compound	symmetry	system	theory	atomic volume [Å³/atom]
Ti2Ge5C7	R3m	-	PET-OMat-S (machine-learned potential)	12.6
TaMoN2	P321, No. 150	-	DFT-r2SCAN	11.1
NaICl2	P6_3/mmc, No. 194	-	PET-OMAD-S+D3(BJ) (machine-learned potential)	29.5
NaGeCl3	R3c, No. 161	-	mBEEF	30.5
WRu2Ge	P4/mmm, No. 123	-	PET-OMat-S (machine-learned potential)	14.4
In3Ga2P4Sb	R3m, No. 160	+1.6% biaxial strain parallel to (0001)	DFT (LDA)	25.2
Cs6OTe2	P-3m1	-	DFT-r2SCAN	43.0
Co4P4SeS3	R3, No. 146	-	DFT-r2SCAN	13.5
La4Ga2O	I4/mmm	-	DFT-HSE06	27.9
Co3Al2Ge2	Immm	+0.5% biaxial strain in the (100) plane	DFT-HSE06	12.6
SrWS4	I4_1/a, No. 88	-	DFT-PBEsol	25.3
Cd3HgBe2Te6	P3m1, No. 156	-	CAM-B3LYP	31.1